{"formula": "zinc-blende GaP", "case": "Mg_Ga-V_P complex, charge -3, spin 1/2, about Cs symmetry, nucleus: P with 4 Ga at 2.33 to 2.43 Å, 2.43 Å from the atom with the most spin, mean of 2 alike", "xc": "r2SCAN on HSE06 geometries", "remark": "the isotropic part lacks core polarization", "³¹P isotropic hyperfine interaction a_iso [MHz]": 66.2, "³¹P anisotropic hyperfine coupling constant b (A∥ = a + 2b) [MHz]": 7.11}
{"formula": "zinc-blende InP", "sg": "F-43m", "case": "Fe on In's site, charge -1, spin 2, about D2d symmetry, nucleus: P with 4 In at 2.56 to 2.57 Å, 6.42 Å from the atom with the most spin, mean of 4 alike", "xc": "DD-PBE0 on HSE06 geometries", "remark": "the isotropic part lacks core polarization", "³¹P isotropic hyperfine interaction a_iso [MHz]": 5.51, "³¹P anisotropic hyperfine coupling constant b (A∥ = a + 2b) [MHz]": 0.89}